| Crystal | Symmetry | System | Theory | Remark | Result |
|---|---|---|---|---|---|
| α-Al2O3 | R-3c | C on Al's site next to Si on Al's site, charge +1, spin 1/2, about C3 symmetry, nucleus: C with 3 O at 1.39 Å, part of the defect and with the most spin | PBEsol on HSE06 geometries | - | isotropic ¹³C hyperfine coupling constant 331 MHz; b(¹³C) (where A∥ = a + 2b) 73.8 MHz; Voronoi atomic spin population ρ 0.628 electrons |
| F diffusion along the coincidence interface of Cu(111) with bcc Ta(110) | - | coincidence lattice with 14:10 surface cells, θ = 10.2°, ε(Ta) = 3.1%, -2.7% | r2SCAN meta-GGA | this method missed its lab check; an idealized interface | energy of substitutional F above the most favourable F configuration there 0.32 eV; energy of the F–vacancy complex on Cu sites above the most stable F configuration there 0.10 eV; relative energy of interstitial F, referenced to the most stable F state there 0.00 eV |
| CoSi | P213, no. 198 | unsupported 0.76-nm-thick nanosheet with (111) faces, made, top surface Co-terminated (cut 0.71 Å above the next Si layer), bottom surface different, 12 atomic layers, ordered Cl coverage of 3 nm⁻² on the top surface only | PBEsol on rescaled r2SCAN geometries | this method missed its lab check on elements' work functions | average work function of the top and bottom surfaces 5.12 eV |
| Al7BN8 | Cm, no. 8 | Pd-on-B substitution, ordered alloy | HSE06 hybrid DFT | - | emission linewidth at room temperature for hole capture by the -2 charge state 0.54 eV |
| diamond cubic Si | Fd-3m | S on Si's site next to interstitial N, charge 0, spin 1/2, about Cs symmetry, nucleus: Si with 1 S at 2.30 Å and 3 Si at 2.34 to 2.35 Å, 3.9 Å from the atom with the most spin | DD-PBE0 on HSE06 geometries | the cell is far too small for this state; the isotropic part lacks core polarization | ²⁹Si isotropic hyperfine coupling constant -17.8 MHz; anisotropic part b of the silicon-29 hyperfine interaction (where A∥ = a + 2b) -6.37 MHz |
| SiO2/Si(111) stack | - | Si atom (bonded to 1 H at 1.50 Å and 4 O at 1.65 to 1.78 Å; bonded to the added H; 5.1 Å into the amorphous SiO2 from the other interface) at interstitial H (charge -1; 6.0 Å into the amorphous SiO2 from the interface) in a stack | HSE06 ΔSCF | atoms' shifts narrowly missed their lab check; one small model of the interface; the frozen core made Si's shifts 12% too large in test molecules | XPS binding-energy shift of Si 2p from the same atom's defect-free value -2.00 eV |
| clean TiN(100) | - | C atom (in C4H12HfN2; bonded to 3 H and N; C-N 1.46 Å; one of 3 alike) of the adsorbed product of the step Hf(NMe2)3* → Hf(NMe2)2* + NMe2* (earlier: Hf(NMe2)4 dissociates at its bond to NMe2), coverage = 0.86/nm2 | RPBE ΔSCF on r2SCAN+rVV10 geometries | not checked against measurements; the program warned about the relaxation's electronic state; the product may have lower forms | core-level C 1s binding-energy shift (relative to C bonded to 3 H and N in gaseous Hf(NMe2)4, a mean over 8 such atoms, after adding the adsorbate-free surface's work function) -1.88 eV |
| wurtzite AlN | P63mc | Ta on Al's site, net spin 0 μB at charge +2 and 1 μB at charge +1 | HSE06 + one-dimensional multiphonon theory | from an extrapolated curve; other routes probably dominate; such values missed their lab check badly, and real capture can be far faster | σn(T = 300 K) for direct multiphonon capture of an electron at a defect of charge +2 1.2e-20 cm²; σn(T = 150 K) for direct multiphonon capture of an electron at a defect of charge +2 6.9e-21 cm²; σn(T = 450 K) for direct multiphonon capture of an electron at a defect of charge +2 3.5e-20 cm²; direct multiphonon rate coefficient for electron capture at room temperature into the defect with initial charge q = +2 2.6e-13 cm³/s; thermal activation energy of σn near 300 K, electron capture at q = +2 0.05 eV |
| Pt(CH2CHCH2)2 adsorbed on Si-terminated PtSi(011) (axes b < a < c) precovered with 3.8 CH3 per nm² | - | simulation cell of 1.58 nm² in the surface plane | rev-vdW-DF2 | the layer rearranges into a higher form than its reference, and a lower one may exist | adsorbate net charge from Bader charge analysis -1.43 e; ΔΦ_ads -0.42 eV; highest adsorbate normal-mode frequency (harmonic approximation) 3115 cm^-1 |
| monoclinic HfO2 | - | Ba-on-Hf substitution next to an O-site vacancy, lowest formation energy configuration for each q | HSE06 hybrid DFT | the supercell may bias an open shell's anisotropy; not checked against measurements | defect level E(-1/-2) − Ev, hydrostatic strain with ΔV/V₀ = -1.5% 5.218 eV; defect level E(-1/-2) − Ev, hydrostatic strain with ΔV/V₀ = +1.5% 5.113 eV; thermodynamic transition level ε(-1/-2) relative to the valence band maximum under -2% biaxial strain in the (001) plane 5.356 eV; thermodynamic transition level ε(-1/-2) relative to the valence band maximum under +2% biaxial strain in the (001) plane 5.005 eV; Fermi level above EV at which the stable charge state changes between -1 and -2, at -1% strain under uniaxial stress along [100] 5.219 eV; Fermi level above EV at which the stable charge state changes between -1 and -2, at +1% strain under uniaxial stress along [100] 5.098 eV |
| AlBr2Cl adsorbed on Al-terminated D023-ZrAl3(110) | - | - | rev-vdW-DF2 | - | shortest Al–Zr bond length between adsorbate and surface 2.81 Å; minimum Al-Al bond length between adsorbate and surface 2.87 Å; shortest Br–Al bond length between adsorbate and surface 2.64 Å; shortest Cl–Al bond length between adsorbate and surface 2.39 Å; r_max(Al–Br), adsorbate-internal bonds 2.48 Å; d(Al–Cl) in the adsorbate 2.34 Å |
| LaF3 surface with (0001) orientation | - | ligand transfer F* + SnCl4 → Cl* + SnFCl3, which hands Cl to a top La atom (originally bonded to 9 F), lateral cell area of 1.33 nm² | transition-state theory on ωB97M-V//r2SCAN+rVV10 | r2SCAN+rVV10 missed its lab check on barriers; a lower path may exist; the products lie above the transition state | log10 of the rate per vacant site in s⁻¹ for barrier crossing from the gas phase, 1 Torr and 250 °C 1.7; log10 of the rate per vacant site in s⁻¹ for barrier crossing from the gas phase, 1 Torr and 350 °C 1.5; base-10 logarithm of the forward rate constant in s⁻¹ at 150 °C, with the adsorbed state as the initial state 0.2; base-10 logarithm of the forward rate constant in s⁻¹ at 250 °C, with the adsorbed state as the initial state 2.5; base-10 logarithm of the forward rate constant in s⁻¹ at 350 °C, with the adsorbed state as the initial state 4.0 |
| a-In–Ga–Zn–O with cation ratio In:Ga:Zn = 1:1:2 | - | Ga atom (with a share of the trapped electrons; neighbours O at 1.88, 1.91 and 1.92 Å; nearest metal Zn at 2.58 Å; 1.63 Å from the defect) at an O vacancy with one H 2.2 Å away (charge -1; as H on metal; the missing O was bonded to 2 Ga and 1 Zn; the metals nearest to the vacant site are Ga at 1.6 Å, Zn at 1.7 Å, Ga at 2.7 Å, Zn at 3.1 Å and Zn at 3.2 Å) | LAK ΔSCF on r2SCAN geometries | not checked against measurements; a learned potential made the glass; metals trap two of the electrons, and in HSE06 such forms are almost never as stable as charge +1; includes a lasting rearrangement of the glass; without the cell's charged background, about 0.2 eV higher per unit of positive charge | Ga 2p binding energy relative to the average for gallium in the defect-free film -0.58 eV |
| Ru at the Σ13 (510)[001] symmetric tilt grain boundary in fcc Cu | - | substituting for Cu, 3.07 solute atoms per nm² | DFT-LDA | the functionals differ on the solute's moment | magnetic moment of the Ru solute 0.00 μB |
| cubic GaP | - | Os-on-Ga substitution, charge 0, spin 1/2, about C3v symmetry, nucleus: Ga with 4 P at 2.36 to 2.40 Å, 3.82 Å from the atom with the most spin, mean of 6 alike | DD-PBE0 on HSE06 geometries | the isotropic part lacks core polarization | Fermi contact term for ⁶⁹Ga 23.0 MHz; Ga-69 dipolar hyperfine constant A_dip (A∥ = A_iso + 2A_dip) 1.11 MHz |
| the aqueous equilibrium [Ta(C2H3O2)(OH)5]⁻ ⇌ [TaO(C2H3O2)(OH)4]²⁻ + H⁺ | - | ligand, in any protonation state: acetate | LC-ωPBE-D3(BJ)/SMD//B3LYP-D4 with no outer waters and a literature proton hydration energy | the same calculation in ωB97M-V/SMD missed its lab check; the method's mean absolute error on like measurements is 4.1 log units | negative base-10 logarithm of the acid dissociation constant at 25 °C 11.7 |